Calculated properties

r2SCAN+rVV10 gives tetragonal BaAgCuAlSe4 in I-4 a density of 5.50 g/cm³, an energy above competing phases of 44 meV/atom, a cohesive energy of 4.01 eV/atom and a states at Fermi level of 0.28 per eV per atom.

DFT (r2SCAN) predicts that tetragonal La2Ag2NiO4 in P4/mmm has a density of 7.34 g/cm³, an energy above competing phases of 318 meV/atom, a cohesive energy of 5.28 eV/atom and a states at Fermi level of 0.12 per eV per atom.

DFT (r2SCAN) predicts that D022 hafnium trialuminide has a density of 6.33 g/cm³, an energy above competing phases of 14 meV/atom, a cohesive energy of 4.71 eV/atom and a states at Fermi level of 0.29 per eV per atom.

DFT (r2SCAN) gives orthorhombic CaMg2Rh in Pnma a density of 3.65 g/cm³, an energy above competing phases of -31 meV/atom, a cohesive energy of 3.12 eV/atom and a states at Fermi level of 0.45 per eV per atom.

DFT (r2SCAN) gives tetragonal phosphorus oxynitride in P41 a density of 2.76 g/cm³, an energy above competing phases of 16 meV/atom and a cohesive energy of 4.92 eV/atom.

r2SCAN+rVV10 gives monoclinic NaGaSb4 in Pc a density of 5.34 g/cm³ and a cohesive energy of 2.67 eV/atom.

r2SCAN+U gives monoclinic NbVO5 in P21/c a density of 3.27 g/cm³ and an energy above competing phases of -34 meV/atom.

DFT (r2SCAN) gives rhombohedral lead hafnate in R3c a density of 10.11 g/cm³, an energy above competing phases of 18 meV/atom and a cohesive energy of 6.30 eV/atom.